MnFeNi [No. 42] | MEAM (force field) | volume 12 Å³/atom
MgZn3S2Se2 [No. 6] | RPBE | volume 24 Å³/atom